Calculated properties

## LaYPt10 in Pmmm
r2SCAN results
mean net atomic charge of La from Bader analysis: 1.80 e
mean net atomic charge of Y from Bader analysis: 1.98 e
mean net atomic charge of Pt from Bader analysis: -0.38 e

## Ca2MgPd4Sb3 in P-4m2
r2SCAN results
mean net atomic charge of Ca from Bader analysis: 1.45 e
mean net atomic charge of Mg from Bader analysis: 1.54 e
mean net atomic charge of Pd from Bader analysis: -0.92 e
mean net atomic charge of Sb from Bader analysis: -0.25 e

## intermetallic W<sub>4</sub>Pt<sub>5</sub>Cu in P4/mmm
r2SCAN results
mean net atomic charge of W from Bader analysis: 0.88 e
mean net atomic charge of Pt from Bader analysis: -0.76 e
mean net atomic charge of Cu from Bader analysis: 0.29 e

## La2PdAu3Sn4 in P-4m2
r2SCAN results
mean net atomic charge of La from Bader analysis: 1.62 e
mean net atomic charge of Pd from Bader analysis: -0.78 e
mean net atomic charge of Au from Bader analysis: -1.14 e
mean net atomic charge of Sn from Bader analysis: 0.25 e